Formula, Case, Method, Remark, "Ru 3d5/2 BE (vs. EF, one-point calibration to experiment) [eV]", EB(Ru 3d5/2) − EB(substrate Ru 3d5/2) [eV]
Ru(0001) surface with a monolayer of hydrogen adsorbed at fcc hollow sites, "surface Ru atom (bonded to 3 H and 9 Ru, and to Si of the adsorbate; 0.3 Å above the adsorbate-free surface's top heavy atom) beside reacted SiI4 (split into I3Si (on Ru) and I (on Ru)), surface coverage 0.99 nm⁻²", RPBE ΔSCF on r2SCAN+rVV10 geometries, "its lab check passed, but had no case like this; other products may be lower", 279.89, -0.10